reaction TaCp(CO)4(g) + 4 SiH3Cl(g) → TaSi2(s) + 2 SiH2Cl2(g) + 5/2 C2H4(g) + 4 CO(g) + 3/2 H2(g) by ωB97M-V with measured sublimation enthalpies and rev-vdW-DF2's formation energy of the solid (remark: this method missed its lab check) => ΔH$_{rxn}$(298 K) 0.10 eV
the reaction Mo(CH2CHCHCH2)3(g) + 24 N2O(g) → Mo(s) + 12 CO2(g) + 9 H2(g) + 24 N2(g) by ωB97M-V with measured sublimation enthalpies (remark: this method missed its lab check) => ΔH$_{rxn}$(298 K) -74.12 eV
reaction Ru(dmbd)(CO)3(g) + 5/4 CH3OH(g) → Ru(s) + 5/4 dmbd(g) + 3/2 CO2(g) + 5/4 HCHO(g), dmbd: 2,3-dimethylbutadiene by ωB97M-V with measured sublimation enthalpies (remark: this method missed its lab check) => ΔH$_{rxn}$(298 K) 0.02 eV
the reaction RuH2(PF3)4(g) + SiH3N(CH3)2(g) → RuSi(s) + 4 PF3(g) + CH3NCH2(g) + 3 H2(g) by CCSD(T) with measured sublimation enthalpies and rev-vdW-DF2's formation energy of the solid => ΔH$_{rxn}$(298 K) 2.19 eV